NaYF4 in I41/amd
functional: DFT (r2SCAN)
net magnetic moment μ: 0.00 Bohr magnetons per atom

InAsSe$_{3}$ in R3m
functional: r²SCAN+rVV10
net magnetic moment μ: 0.00 Bohr magnetons per atom

PbLa$_{2}$ZnS$_{5}$ in I4/mcm
functional: DFT (r2SCAN)
net magnetic moment μ: 0.00 Bohr magnetons per atom

Cs$_{6}$Ni$_{3}$Sb$_{2}$P$_{4}$ in Cmcm
functional: DFT (r2SCAN)
net magnetic moment μ: 0.00 Bohr magnetons per atom

K$_{2}$Ge$_{2}$TaNbO$_{10}$ in Pc
functional: DFT (r2SCAN)
net magnetic moment μ: 0.00 Bohr magnetons per atom

YCo$_{2}$B$_{2}$ in I4/mmm
functional: DFT (PBEsol)
net magnetic moment μ: 0.00 Bohr magnetons per atom

Zn$_{3}$CoS$_{4}$ in P$\bar{4}$3m
functional: DFT (r2SCAN)
net magnetic moment μ: 0.00 Bohr magnetons per atom

Ca$_{3}$YSe$_{3}$I in Pm$\bar{3}$m
functional: r²SCAN+rVV10
net magnetic moment μ: 0.00 Bohr magnetons per atom

Ga2Al4Sb3As3 in C2
functional: r²SCAN+rVV10
net magnetic moment μ: 0.00 Bohr magnetons per atom

AgFeS$_{2}$ in I$\bar{4}$2d
functional: DFT (r2SCAN)
net magnetic moment μ: 0.00 Bohr magnetons per atom

LiMgTiNbO$_{6}$ in R3
functional: r²SCANh
net magnetic moment μ: 0.00 Bohr magnetons per atom

Ac$_{2}$Po$_{3}$S$_{2}$ in Cmcm
functional: DFT (r2SCAN)
net magnetic moment μ: 0.00 Bohr magnetons per atom

Ba$_{8}$Fe$_{7}$GaSi$_{4}$O$_{28}$ in P1
functional: r²SCAN+U
remark: the magnetic order is undecided
net magnetic moment μ: 0.10 Bohr magnetons per atom

TaB in Pnma
functional: DFT (r2SCAN)
net magnetic moment μ: 0.00 Bohr magnetons per atom

BS in C2/m
functional: DFT (r2SCAN)
net magnetic moment μ: 0.00 Bohr magnetons per atom

Cu$_{6}$Ge$_{2}$HI$_{7}$ in P3m1
functional: HSE06+D3
net magnetic moment μ: 0.00 Bohr magnetons per atom

Cr$_{3}$BN in Cmcm
functional: DFT (r2SCAN)
net magnetic moment μ: 0.00 Bohr magnetons per atom

AgHg$_{2}$GaSe$_{4}$ in I$\bar{4}$2m
functional: HSE06+D3
net magnetic moment μ: 0.00 Bohr magnetons per atom

Li2VO2 in P-3m1
functional: DFT (r2SCAN)
net magnetic moment μ: 0.00 Bohr magnetons per atom

CuAl$_{4}$ in Cmmm
functional: DFT (r2SCAN)
net magnetic moment μ: 0.00 Bohr magnetons per atom

Ba3Ta2O7 in I4/mmm
functional: DFT (r2SCAN)
net magnetic moment μ: 0.00 Bohr magnetons per atom

MgSb(AsF3)(BF4)2F3 in R3
functional: rev-vdW-DF2
net magnetic moment μ: 0.00 Bohr magnetons per atom

MgRh$_{3}$Zn$_{2}$ in P$\bar{3}$m1
functional: DFT (PBEsol)
net magnetic moment μ: 0.00 Bohr magnetons per atom

Co$_{2}$Sn$_{5}$ in C2/c
functional: DFT (r2SCAN)
net magnetic moment μ: 0.00 Bohr magnetons per atom

Er2NiH6 in I4/mmm
functional: DFT (r2SCAN)
remark: 4f moments left out
net magnetic moment μ: 0.00 Bohr magnetons per atom

Zn$_{2}$SiO$_{4}$ phase III
functional: r²SCAN+rVV10
net magnetic moment μ: 0.00 Bohr magnetons per atom

PdCuAl$_{3}$ in Cmcm
functional: DFT (r2SCAN)
net magnetic moment μ: 0.00 Bohr magnetons per atom

Si6O9N2 in R-3c
functional: r²SCAN+rVV10
net magnetic moment μ: 0.00 Bohr magnetons per atom

Ag$_{2}$Hg in Immm
functional: r²SCAN+rVV10
net magnetic moment μ: 0.00 Bohr magnetons per atom

AcP in Fm-3m
functional: hybrid DFT (HSE06)
net magnetic moment μ: 0.00 Bohr magnetons per atom

MgCu$_{4}$Sb$_{2}$ in P4/mmm
functional: DFT (r2SCAN)
net magnetic moment μ: 0.00 Bohr magnetons per atom

Na$_{3}$BiSe$_{3}$ in P2$_{1}$3
functional: DFT (r2SCAN)
net magnetic moment μ: 0.00 Bohr magnetons per atom